First-principles data

GeSi7 in #166, under +0.8% of biaxial strain in the (0001) plane ({111} on the underlying cubic axes)
functional: HSE12
DOS near EF (about ±0.4 eV): 0.360 states/eV per atom

Ta8Co in I4/mmm, (110) surface, 20.3 Å film
functional: N12
DOS near EF (about ±0.2 eV): 1.007 states/eV per atom

OsSr2H6 in #225, Os_i×, 72-atom cell
functional: DFT-HSE06
calculated maximum gap around the Fermi energy: 1.123 eV
calculated E_LUMO − E_HOMO: 0.314 eV
M_tot per cell: 2 μ_B
highest spin moment of any atom: 0.834 μ_B

NiPdPtFe in #119, Ni_Pd×, 32-atom cell, from the pure elements
functional: SevenNet-0 (machine-learned potential)
formation enthalpy: 0.26 eV

AuNaC2(110) surface in #123, 13.1 Å film
functional: r²SCAN+D3(BJ)
ionisation energy: 5.56 eV

Co12NbTa3 in #229
functional: DFT-PBEsol
DOS near EF (about ±0.4 eV): 1.087 states/eV per atom
excess enthalpy over a mechanical mixture of Pm-3m TaCo3 and Pm-3m NbCo3: 0.132 meV per atom

Ni5Pt3GeSi3 in #6, V_Si× (next to 6 Ni and 3 Pt), 24-atom cell
functional: DFT-r2SCAN
DOS near EF (about ±0.4 eV): 0.489 states/eV per atom

HgCd2S2Se(010) surface in #44, 8.4 Å film
functional: DFT-HSE06
mean nearest-neighbor separation: 2.511 angstrom
vertical distance between the film's topmost and bottommost nuclei: 6.772 angstrom
closest atom–atom distance: 2.469 angstrom